formula  system  theory  remark  length of the shortest bond formed by the H atom, with Mo [angstrom]  Bader partial charge of H [e]
interstitial H in a stack of monoclinic HfO2(010) between Mo(110) electrodes with 5.6 more O per nm²  3.3 Å inside the electrode from interface 1, 9.4×10¹³ per cm²  r²SCAN  one site in one model  1.84  -0.56